DFT results

When SnGe (I2_12_12_1) (-1.6% isotropic strain within the (001) plane) is calculated with PBEsol, the lattice constant a is 6.008 Å, the lattice constant b is 6.012 Å, the lattice constant c is 12.39 Å, the density is 5.680 g/cm³, the mean distance to the nearest neighbour is 2.562 Å and the shortest distance from Sn to its first shell of neighbours is 2.617 Å.